First-principles data

| formula | space group | method | barrier to sliding [meV/Å²] | barrier to sliding, at the harder gap if there are two [meV/Å²] |
|---|---|---|---|---|
| AgMnP2S6 | C2 | r²SCAN+rVV10 | 1.39 | 1.39 |
| Ta3Te2 | I4/mmm | r²SCAN+rVV10 | 3.51 | 3.51 |
| NbMoSe4 | Pmmn | r²SCAN+rVV10 | 1.80 | 1.80 |
| CrNbSe4S | P2_1/m | r²SCAN+rVV10 | 3.75 | 3.75 |
| SnNbTe6 | C2/m | r²SCAN+rVV10 | 5.55 | 5.55 |
| SbTeSe | C2/m | r²SCAN+D4 | 1.61 | 1.61 |
| YTe3 | Cmcm | r²SCAN+rVV10 | 4.05 | 4.05 |
| ScCl | R-3m | rev-vdW-DF2 | 0.90 | 0.90 |